compound & symmetry & theory & result \\
\hline
PrNiIn & P$\bar{6}$2m & r²SCAN & In 5p electron count per atom (filled states) 2.2; occupied In 5p band center relative to the Fermi level -2.24 eV \\
CaBiTaO$_6$ & P$\bar{3}$1c & r²SCAN & Bi 6s electron count per atom (filled states) 1.0; centre of gravity of the occupied Bi 6s states with respect to the top of the valence band -8.32 eV; Bi 6p electron count per atom (filled states) 1.0; centre of gravity of the occupied Bi 6p states with respect to the top of the valence band -3.80 eV; Ta 5d electron count per atom (filled states) 2.3; centre of gravity of the occupied Ta 5d states with respect to the top of the valence band -3.14 eV \\
Sr2CoGe2O7 & P-421m & r2SCAN+U & O 2p electron count per atom (filled states) 5.1; centre of gravity of the occupied O 2p states with respect to the top of the valence band -3.24 eV \\
PtAuZn$_4$ & C2/m & r²SCAN & Pt 5d electron count per atom (filled states) 9.3; occupied Pt 5d band center relative to the Fermi level -3.66 eV; Au 5d electron count per atom (filled states) 9.8; occupied Au 5d band center relative to the Fermi level -5.32 eV; Zn 3d electron count per atom (filled states) 10; occupied Zn 3d band center relative to the Fermi level -7.83 eV \\
Ac$_2$NiCoO$_6$ & R$\bar{3}$ & r2SCAN+U & Ac 5f electron count per atom (filled states) 0.4; centre of gravity of the occupied Ac 5f states with respect to the top of the valence band -2.81 eV; O 2p electron count per atom (filled states) 4.8; centre of gravity of the occupied O 2p states with respect to the top of the valence band -2.70 eV \\
Mg$_2$Rh$_4$AlSn & P4/mmm & r²SCAN & Rh 4d electron count per atom (filled states) 8.7; occupied Rh 4d band center relative to the Fermi level -2.55 eV; Al 3p electron count per atom (filled states) 2.3; occupied Al 3p band center relative to the Fermi level -3.57 eV; Sn 5s electron count per atom (filled states) 1.3; occupied Sn 5s band center relative to the Fermi level -8.66 eV \\
CaYCo$_2$Si$_4$ & Amm2 & r²SCAN & Y 4d electron count per atom (filled states) 2.2; occupied Y 4d band center relative to the Fermi level -2.89 eV; Co 3d electron count per atom (filled states) 8.1; occupied Co 3d band center relative to the Fermi level -1.72 eV; Si 3p electron count per atom (filled states) 3.0; occupied Si 3p band center relative to the Fermi level -3.44 eV \\
LiC$_5$H$_3$O$_4$N$_2$·H$_2$O & P1 & r2SCAN+rVV10 & H 1s electron count per atom (filled states) 0.5; centre of gravity of the occupied H 1s states with respect to the top of the valence band -6.70 eV \\
Mg$_3$(TeO$_3$)$_2$Cl$_2$ & C2/m & r2SCAN+rVV10 & Te 5s electron count per atom (filled states) 1.3; centre of gravity of the occupied Te 5s states with respect to the top of the valence band -7.82 eV; Te 5p electron count per atom (filled states) 1.9; centre of gravity of the occupied Te 5p states with respect to the top of the valence band -3.84 eV; Cl 3p electron count per atom (filled states) 5.7; centre of gravity of the occupied Cl 3p states with respect to the top of the valence band -1.05 eV \\
K$_2$BaCdAs$_2$ & Pmc2$_1$ & r2SCAN+rVV10 & As 4s electron count per atom (filled states) 1.8; centre of gravity of the occupied As 4s states with respect to the top of the valence band -9.41 eV; As 4p electron count per atom (filled states) 4.8; centre of gravity of the occupied As 4p states with respect to the top of the valence band -1.17 eV \\
Ba$_3$PdSn$_3$ & C2/m & r²SCAN & Sn 5p electron count per atom (filled states) 3.5; occupied Sn 5p band center relative to the Fermi level -1.66 eV \\
RbK2CdCl5 & Immm & r2SCAN+rVV10 & Rb 4p electron count per atom (filled states) 6.0; centre of gravity of the occupied Rb 4p states with respect to the top of the valence band -9.07 eV; K 3p electron count per atom (filled states) 6.0; centre of gravity of the occupied K 3p states with respect to the top of the valence band -11.50 eV; Cd 4d electron count per atom (filled states) 10; centre of gravity of the occupied Cd 4d states with respect to the top of the valence band -6.54 eV \\
BaAu$_2$SnGe & P4/nmm & r²SCAN & Sn 5p electron count per atom (filled states) 3.2; occupied Sn 5p band center relative to the Fermi level -2.70 eV; Ge 4s electron count per atom (filled states) 1.7; occupied Ge 4s band center relative to the Fermi level -8.21 eV; Ge 4p electron count per atom (filled states) 3.1; occupied Ge 4p band center relative to the Fermi level -2.95 eV \\
AgFeMo2O8 & C2/c & r2SCAN+U & Ag 4d electron count per atom (filled states) 9.9; centre of gravity of the occupied Ag 4d states with respect to the top of the valence band -1.07 eV; Fe 3d electron count per atom (filled states) 5.6; centre of gravity of the occupied Fe 3d states with respect to the top of the valence band -6.42 eV; Mo 4d electron count per atom (filled states) 3.4; centre of gravity of the occupied Mo 4d states with respect to the top of the valence band -4.64 eV \\
YMn6Sn4Ge2 & P6/mmm, hexagonal & r²SCAN & Y 4d electron count per atom (filled states) 2.3; occupied Y 4d band center relative to the Fermi level -2.70 eV; Mn 3d electron count per atom (filled states) 5.7; occupied Mn 3d band center relative to the Fermi level -2.71 eV; Sn 5s electron count per atom (filled states) 1.5; occupied Sn 5s band center relative to the Fermi level -7.56 eV \\
Cs$_2$PdIrO$_6$ & P$\bar{3}$m1 & r²SCAN & Cs 5p electron count per atom (filled states) 5.9; centre of gravity of the occupied Cs 5p states with respect to the top of the valence band -6.81 eV; Pd 4d electron count per atom (filled states) 7.9; centre of gravity of the occupied Pd 4d states with respect to the top of the valence band -4.03 eV; Ir 5d electron count per atom (filled states) 6.1; centre of gravity of the occupied Ir 5d states with respect to the top of the valence band -4.71 eV \\
Ba5Si6 & Cmmm & r²SCAN & Ba 5p electron count per atom (filled states) 6.0; occupied Ba 5p band center relative to the Fermi level -14.07 eV; Si 3p electron count per atom (filled states) 3.5; occupied Si 3p band center relative to the Fermi level -2.81 eV \\
Na$_2$Ti$_2$Bi$_2$O & I4/mmm & r²SCAN & Ti 3d electron count per atom (filled states) 2.7; occupied Ti 3d band center relative to the Fermi level -2.14 eV; Bi 6s electron count per atom (filled states) 1.7; occupied Bi 6s band center relative to the Fermi level -11.05 eV; Bi 6p electron count per atom (filled states) 4.1; occupied Bi 6p band center relative to the Fermi level -2.41 eV \\
Cs$_2$LiAcBr$_6$ & P2$_1$/c & r2SCAN+rVV10 & Cs 5p electron count per atom (filled states) 6.0; centre of gravity of the occupied Cs 5p states with respect to the top of the valence band -6.46 eV; Ac 6d electron count per atom (filled states) 1.7; Ac 5f electron count per atom (filled states) 0.5; centre of gravity of the occupied Ac 5f states with respect to the top of the valence band -0.66 eV; Br 4p electron count per atom (filled states) 5.5 \\
LaCeO$_2$Cl$_2$ & P4mm & r2SCAN+U & La 5d electron count per atom (filled states) 1.2; centre of gravity of the occupied La 5d states with respect to the top of the valence band -4.57 eV; La 4f electron count per atom (filled states) 0.2; centre of gravity of the occupied La 4f states with respect to the top of the valence band -3.64 eV; Ce 5d electron count per atom (filled states) 1.2; centre of gravity of the occupied Ce 5d states with respect to the top of the valence band -4.54 eV \\
Zr$_3$AlN & Cmcm & r²SCAN & Zr 4d electron count per atom (filled states) 2.9; occupied Zr 4d band center relative to the Fermi level -1.99 eV; Al 3p electron count per atom (filled states) 2.4; occupied Al 3p band center relative to the Fermi level -1.95 eV; N 2p electron count per atom (filled states) 4.0; occupied N 2p band center relative to the Fermi level -4.78 eV \\
Ca$_2$CoScO$_6$ & P2$_1$/c & r2SCAN+U & Co 3d electron count per atom (filled states) 6.7; centre of gravity of the occupied Co 3d states with respect to the top of the valence band -4.65 eV; Sc 3d electron count per atom (filled states) 1.3; centre of gravity of the occupied Sc 3d states with respect to the top of the valence band -2.47 eV; O 2p electron count per atom (filled states) 5.0; centre of gravity of the occupied O 2p states with respect to the top of the valence band -1.88 eV \\
LaPd4Cu2 & I4/mmm & r²SCAN & La 5d electron count per atom (filled states) 2.1; occupied La 5d band center relative to the Fermi level -3.14 eV; La 4f electron count per atom (filled states) 0.2; occupied La 4f band center relative to the Fermi level -2.46 eV; Pd 4d electron count per atom (filled states) 9.4; occupied Pd 4d band center relative to the Fermi level -2.80 eV \\
AgC$_3$O$_2$N$_4$H$_3$ & P$\bar{1}$ & r2SCAN+rVV10 & N 2p electron count per atom (filled states) 2.9; centre of gravity of the occupied N 2p states with respect to the top of the valence band -4.88 eV; H 1s electron count per atom (filled states) 0.6; centre of gravity of the occupied H 1s states with respect to the top of the valence band -6.76 eV \\